Simulation summary

TlOCl (space group Pmmn) by vdW-DF3-opt2 => energy of exfoliation 13.0 meV/Å^2